Calculated properties

According to PBEsol on HSE06 geometries, the V_Si-Sb_Si complex in Si (silicon) (charge 0, spin 1/2, about Cs symmetry, nucleus: Si with 4 Si at 2.35 to 2.36 Å, 3.83 Å from the atom with the most spin, mean of 2 alike) (remark: the ground state is unsure) has a net spin on the atom (in its Voronoi cell) of 0.034 electrons.
At the r²SCAN on HSE06 geometries level, the V_Si-C_Si complex in 4H-silicon carbide (4H polytype, charge -2, spin 1, on the hexagonal site of Si and the quasi-cubic site of Si, about C1 symmetry, nucleus: C with 4 Si at 1.87 to 1.90 Å, 2.92 Å from the atom with the most spin, mean of 2 alike) shows a net spin on the atom (in its Voronoi cell) of 0.033 electrons.